r2SCAN predicts that Bi2Ag9Ca (R-3m, no. 166) has a field gradient Vzz (Ca) of 0.59 ×10²¹ V/m², a field gradient's asymmetry (Ca) of 0.00, a quadrupole coupling size (Ca) of 0.585 MHz, a highest NQR line (Ca) of 0.125 MHz, a field gradient Vzz (Bi) of -16.2 ×10²¹ V/m² and a field gradient's asymmetry (Bi) of 0.00.
r2SCAN+U gives Co2FeO4 (Imma) a volume of 10 Å³ per atom.
r2SCAN predicts that CsCl-type RhMn has a largest spin moment within a sphere of 3.90 μB. Experiment gives RhMn (tetragonal CuAu (L1_0) type, P4/mmm) an ordered moment of 2.3 μB (for Mn, 77 K, neutron diffraction).
r2SCAN gives Ga5MoHf2 (I4/mmm, no. 139) an interband ε2 (0.5 eV) of 80, an interband ε2 (0.75 eV) of 46, an interband ε2 (1 eV) of 35, an interband ε2 (1.25 eV) of 27, an interband ε2 (1.5 eV) of 26 and an interband ε2 (2 eV) of 22.
r2SCAN predicts that Ti6NS2 (C2/m, no. 12) has a width of hyperbolic range of 0.00 eV and a mean interband ε2 from 800 to 2500 nm of 46.
r2SCAN predicts that Ca3Y2TaN6 (C2/m) has an elastic constant (C46) of -1.5 GPa.
r2SCAN + SOC predicts that Co2Pd (I4/mmm) has an orbital moments (spins along c, Co) of 0.074 μB, an orbital moments (spins along c, Pd) of 0.024 μB, an orbital moments (spins along a, Co) of 0.070 μB and an orbital moments (spins along a, Pd) of 0.029 μB.
HSE06 predicts that Rb4CeO4 (P-1) has a calculated band gap of 3.4 eV.
r2SCAN predicts that NiSi4P4 (P1, no. 1) has an absorption of a small sphere in water (400 to 700 nm) of 6.4 μm²/μm³ and an absorption of a small sphere in water (700 to 1350 nm) of 2.3 μm²/μm³.
r2SCAN predicts that SnAgMg2 (P21/m, no. 11) has an interband ε2 (3 eV) of 17 and an interband ε2 (5 eV) of 2.6.
r2SCAN+rVV10 gives Ta3TeI4Br3 (P3m1) an energy of formation of -0.7 eV per atom.
r2SCAN+U+rVV10 predicts that TcCoCl6 (C2/m, no. 12) has a volume of 24 Å³ per atom.
r2SCAN gives Zr3Li5S8 (R-3m, no. 166) a nearest neighbours (Zr–S) of 2.57 Å and a nearest neighbours (Li–S) of 2.61 Å.
HSE06 predicts that Na2CoN4O12 (P21/c, no. 14) has a calculated least direct gap of 5.08 eV.
r2SCAN shifted to the HSE06 gap gives Mg4CaS5 (C2/m, no. 12) an onset of direct absorption at 1 per μm of 4.60 eV, a calculated onset above band gap of 0.43 eV, an onset of direct absorption at 10 per μm of 5.24 eV, a direct absorption at 589 nm of 0.00 per μm and an efficiency of an ideal solar cell 0.5 μm thick by direct absorption of 0.0 %.
r2SCAN gives IrCo2Ta2 (P4/mbm, no. 127) a sizes of spin moments (with spin-orbit coupling, Co) of 1.03 μB.